Simulation summary

Crystal; Symmetry; System; Method; Electronic DOS in a window of about ±0.4 eV centered on the Fermi energy [states/eV per atom]
Sr5Cu3; Fmmm, #69; -; HSE; 0.567
Hf4AuZn3; Pmm2, #25; Ti_Hf (next to 2 Au, 6 Hf and 5 Zn), substitution level 1/16; GGA-PBEsol; 0.887